{"formula": "La4Au2N", "sg": "I4/mmm", "xc": "r2SCAN meta-GGA", "calculated band gap [eV]": 0.00}
{"formula": "CaLa3Ir2", "sg": "Ibam", "xc": "r2SCAN meta-GGA", "remark": "metallic, and in good metals electrons carry most of the heat", "B/G": 4.90, "vl [km s⁻¹]": 3.18, "vt [km s⁻¹]": 1.27, "average speed of sound [km s⁻¹]": 1.44, "Debye temp. [K]": 138, "lower limit of lattice thermal conductivity [W m⁻¹ K⁻¹]": 0.33}
{"formula": "SrPd(SeO3)2", "sg": "C2/c", "xc": "r2SCAN meta-GGA", "stiffness matrix element C11 [GPa]": 52.6, "stiffness matrix element C12 [GPa]": 31.2, "stiffness matrix element C13 [GPa]": 40.0, "stiffness matrix element C22 [GPa]": 101, "stiffness matrix element C23 [GPa]": 47.0, "stiffness matrix element C33 [GPa]": 86.4}
{"formula": "BaAg2InSe4", "sg": "I-42m", "xc": "r2SCAN+rVV10", "elastic shear modulus [GPa]": 18.8, "tensile modulus [GPa]": 49.9, "Poisson coefficient": 0.33, "D_calc [g/cm³]": 6.08, "bulk modulus under hydrostatic loading [GPa]": 44.3, "universal elastic anisotropy index": 0.61}
{"formula": "ordered Sn0.8Ge0.2Te", "sg": "R-3m", "xc": "r2SCAN + SOC", "spin-splitting energy ΔE (VB) [meV]": 0.00, "spin-splitting parameter α of the valence band [eV Å]": 0.00, "CB spin splitting [meV]": 0.00, "SOC-induced spin-splitting parameter α (conduction band) [eV Å]": 0.00}
{"formula": "Au2HfIn", "sg": "Fm-3m", "xc": "r2SCAN meta-GGA", "elastic shear modulus [GPa]": 26.1, "tensile modulus [GPa]": 74.0, "Poisson coefficient": 0.42, "D_calc [g/cm³]": 14.9, "bulk modulus under hydrostatic loading [GPa]": 145, "universal elastic anisotropy index": 8.2}
{"formula": "MgRhF6", "sg": "C2/m", "xc": "r2SCAN+rVV10", "n(Rh 4d) per atom summed over filled states": 6.6, "band center ε_4d − E_VBM of occupied Rh states [eV]": -3.26, "n(F 2p) per atom summed over filled states": 5.6, "band center ε_2p − E_VBM of occupied F states [eV]": -3.74}
{"formula": "La2YbH8", "sg": "Immm", "xc": "r2SCAN meta-GGA", "L* value": 51, "a* (CIELAB colour)": 4, "colour coordinate b*": -11, "C* (CIELAB color)": 12}
{"formula": "KTiI3", "sg": "P1", "xc": "HSE06 hybrid DFT", "calculated direct gap Eg^dir [eV]": 2.24, "bandgap calculated with spin–orbit coupling (SOC) [eV]": 2.22}
{"formula": "Rb2KAuO2", "sg": "Pnnm", "xc": "r2SCAN+rVV10", "formation energy from the elements [eV/atom]": -1.12}
{"formula": "C5H11NO2", "sg": "P21/c", "xc": "r2SCAN+rVV10", "calculated direct gap Eg^dir [eV]": 6.30}
{"formula": "K2MgAu4S4", "sg": "Ibam", "xc": "r2SCAN meta-GGA", "formation energy from the elements [eV/atom]": -0.84}
{"formula": "Na3Ce2NpS6", "sg": "C2/m", "xc": "HSE06 hybrid DFT", "calculated direct gap Eg^dir [eV]": 2.15}
{"formula": "La2Pd6Ga", "sg": "P-3m1", "xc": "r2SCAN meta-GGA", "reflectance (λ = 450 nm) [%]": 50, "reflectance (λ = 550 nm) [%]": 51, "reflectance (λ = 633 nm) [%]": 50, "reflectance (λ = 650 nm) [%]": 50}
{"formula": "ScMgPd2Al2", "sg": "P-3m1", "xc": "r2SCAN meta-GGA", "reflectance (λ = 450 nm) [%]": 46, "reflectance (λ = 550 nm) [%]": 45, "reflectance (λ = 633 nm) [%]": 63, "reflectance (λ = 650 nm) [%]": 66}
{"formula": "La2Pt3ZnGe4", "sg": "P-4m2", "xc": "r2SCAN meta-GGA", "free-carrier plasma energy without interband screening [eV]": 4.59, "minimum unscreened plasma energy over polarizations [eV]": 2.95, "energy of the lowest-lying plasmon [eV]": 14.82, "solar absorptivity of the opaque material [%]": 44, "daylight transmittance of a 10 nm film [%]": 30, "bandwidth of hyperbolic dispersion [eV]": 0.00}